Computed values

With PBE+D3(BJ), we obtain for CuAu-I-type GaAs0.5Sb0.5 ([001] axis strained uniaxially by +1.5%) a volume of 26.2 Å³ per atom.
Calculations on monoclinic Na2CdSnSe4 [C2/m] ((010) plane strained biaxially by -2.25%) with PET-OMAD-S (machine-learned potential) yield a volume of 23.1 Å³ per atom.
With PBEsol, we obtain for monoclinic Ti2NbMoS8 [C2/m] ((100) plane strained biaxially by -0.5%) a volume of 17.9 Å³ per atom.
Calculations on tetragonal PbSnSTe [P4/mmm] with PET-OMat-S (machine-learned potential) yield a volume of 30.6 Å³ per atom.
Calculations on tetragonal ordered HgSe0.8Te0.2 [I-4m2] with Stillinger-Weber (force field) yield a volume of 29.2 Å³ per atom.
With PBEsol, we obtain for ZrTiN2 [P4/mmm] (+1% biaxial strain in the (110) plane) a volume of 10.9 Å³ per atom.
With PBEsol, we obtain for rhombohedral Mg2TiGeO6 [R3] (20 GPa) a volume of 9.1 Å³ per atom.
Calculations on monoclinic ordered InAs0.75Sb0.25 [Cm] with PBEsol yield a volume of 29.8 Å³ per atom.